Simulation summary

ZrAgZn in P-6m2 by GGA-PBEsol -> ρλ figure of merit for c-axis transport 5.857 10⁻¹⁶ Ω m²